- niobium tungsten carbide (NbWC₂) (#25), m/n superlattice, m = 3, n = 3: r²SCAN crystal density 11.35 g/cm3, ⟨dNN⟩ 2.215 angstrom, unit-cell edge length a 2.852 angstrom, unit cell dimension b 8.979 angstrom, cell length c 5.158 angstrom, W–neighbour distance averaged over the 6 closest atoms 2.212 angstrom